First-principles data

MgHg$_5$Te$_6$ in P3m1, trigonal | PBEsol+D3(BJ) | volume 32.5 A^3/atom
Rb$_2$Al$_2$Se$_3$S in Pm, monoclinic | DFT (PBEsol) | volume 33.6 A^3/atom
Ca$_5$Cd$_4$Sn in P4/mmm, tetragonal | MACE-MPA-0 (machine-learned potential) | volume 28.5 A^3/atom
HfTi$_2$PdNi$_3$P$_4$ in Pm, monoclinic, biaxial ε$_∥$ = -1%, (001) plane | PET-MAD-S 1.6 (machine-learned potential) | volume 14.0 A^3/atom